LaB₂C (R3̄m, No. 166) | PET-OMat-S (machine-learned potential) | bulk modulus 143 GPa
Sr2RuH6 (Fm-3m) | r²SCAN | bulk modulus 53 GPa
LiSnAs (R3̄m, No. 166) | SevenNet-0 (machine-learned potential) | bulk modulus 33 GPa
La₂PtSi₂ (C2/m, No. 12) | GGA-PBEsol | bulk modulus 81 GPa
Ir3Co2 (R-3m) | GGA-PBEsol | bulk modulus 316 GPa
Eu₂IrPt₃ (R3̄m, No. 166) | MACE-MPA-0 (machine-learned potential) | bulk modulus 136 GPa
V₆CrOs₃Ru₂ (Immm, No. 71) | GGA-PBEsol | bulk modulus 292 GPa
MgZr₄Rh₅ (P4/mmm, No. 123) | SevenNet-0 (machine-learned potential) (remark: doubtful: it relaxed to a cell whose proportions differ from the given one's by over 8%) | bulk modulus 133 GPa